TcRu3 [Pmmn], (001) surface | r2SCAN | surface energy γ 2.99 J/m2
YFe3Co2 [P6/mmm], (0001) surface | r2SCAN | surface energy γ 2.15 J/m2
VCr<sub>2</sub>P<sub>3</sub> (10-10) surface [P6<sub>3</sub>/mcm, #193] | r2SCAN | surface energy γ 1.68 J/m2
HfTa<sub>2</sub>CoB<sub>3</sub> (130) surface [Cmcm, #63] | r2SCAN | surface energy γ 2.96 J/m2
ScAlNb<sub>2</sub>N<sub>4</sub> (10-10) surface [P-3m1, #164] | r2SCAN | surface energy γ 2.32 J/m2
YPaIr (201) surface [Pnma, #62] | r2SCAN | surface energy γ 1.49 J/m2
SnGe (201) surface [C2/m, #12] | r2SCAN | surface energy γ 0.87 J/m2
MnRhGa (01-12) surface [P3m1, #156] | r2SCAN | surface energy γ 1.56 J/m2